Computed values

* monoclinic InSbS (No. 8), two-dimensional crystal, layer count 1: r²SCAN+D3(BJ) cleavage energy 0.63 J/m2
* orthorhombic Al5P3Sb2(100) surface (No. 44), 6.1-Å-thick slab: r²SCAN+rVV10 calculated band gap 0.35 eV
* cubic Zr3Sn (No. 221), Sn-site In, substituted fraction x = 1/8: GGA-PBEsol substitution energy 0.52 eV
* monoclinic Sc4BBr3Cl2(010) surface (No. 12), 5.4-Å-thick slab: GGA-PBEsol work function 2.88 eV